First-principles data

r2SCAN predicts that monoclinic AlIn3P3Sb (space group Pm, No. 6) (+1.2% uniaxial strain along [100]) has a cell volume per atom of 26.5 Å3/atom.

DD-RSH-CAM predicts that monoclinic Ca5B3O9F (space group Cm, No. 8) (at 2 GPa) has a calculated direct gap Eg,dir of 8.566 eV.